Calculations on TaPt2 (Cmcm) with MS-B86bl yield a density of states within about 0.2 eV of the Fermi energy of 0.388 states/eV per atom.

With SCAN, we obtain for SrAuGa3 (I4mm) (on the lattice of SrNiGa3) a density of states within about 0.2 eV of the Fermi energy of 0.330 states/eV per atom.

With PBEsol, we obtain for In4SSe (C2/m) (+2% biaxial strain in the (001) plane, other dimensions held) a density of states within about 0.2 eV of the Fermi energy of 0.306 states/eV per atom, an energy difference ΔE with respect to the unstrained lattice of 4.312 meV per atom and a direction-averaged in-plane stress σ_ip (positive for tension) of 1.319 GPa.

With r2SCAN, we obtain for Zr₂N (P4₂/mnm, #136) a density of states within about 0.2 eV of the Fermi energy of 0.447 states/eV per atom, a Drude ħω_p (rms average over x, y and z) of 4.005 eV, a basal-plane Drude plasma energy ħω_p of 3.175 eV, an ω_p ∥ c of 5.289 eV, a mean ρ_0 × λ over crystal directions of 14.92 10⁻¹⁶ Ω m² and a ρλ figure of merit for basal-plane transport of 23.50 10⁻¹⁶ Ω m².

Calculations on W₂TiSi₂C₅ (R3m, #160) ([0001] axis strained uniaxially by +2%) with r2SCAN yield a density of states within about 0.2 eV of the Fermi energy of 0.329 states/eV per atom, an energy difference ΔE with respect to the unstrained lattice of 5.081 meV per atom and a σ_uniaxial (tensile > 0) of 6.984 GPa.

Calculations on CoCuAl₄ (R3̄m, #166) with HSE06 yield a density of states within about 0.2 eV of the Fermi energy of 0.368 states/eV per atom, a Hill-averaged shear modulus G_H of 47.52 GPa, a Hill-averaged Young's modulus of 124.2 GPa, a second-order elastic constant C11 of 176.9 GPa, a second-order elastic constant C12 of 61.59 GPa and a second-order elastic constant C13 of 79.62 GPa.

Calculations on BaCrNiAs₂ (I4̄m2, #119) (under 8 GPa pressure) with r2SCAN (remark: doubtful) yield a density of states within about 0.2 eV of the Fermi energy of 0.285 states/eV per atom, a spin polarization near the Fermi level of 90.83 % and a largest on-site spin moment of 2.646 μ_B.

Calculations on YVB4 (P6/mmm) with HSE06 yield a density of states within about 0.2 eV of the Fermi energy of 0.173 states/eV per atom.

Calculations on Co₃Si (P6₃/mmc, #194) ((101̄0) biaxial strain, ε = +3%) with HSE06 yield a density of states within about 0.2 eV of the Fermi energy of 0.504 states/eV per atom, an energy difference ΔE with respect to the unstrained lattice of 28.74 meV per atom and a direction-averaged in-plane stress σ_ip (positive for tension) of 14.63 GPa.

Calculations on RuCoNiAl₃ (P3m1, #156) with LDA yield a density of states within about 0.2 eV of the Fermi energy of 0.449 states/eV per atom.

With HSE06, we obtain for Co₅Al₄Pb (P4/mmm, #123) a density of states within about 0.2 eV of the Fermi energy of 0.224 states/eV per atom.

Calculations on Hf₃CO₂ (Immm, #71) (with the lattice vectors of Hf₃CN₂) with r2SCAN yield a density of states within about 0.2 eV of the Fermi energy of 0.312 states/eV per atom.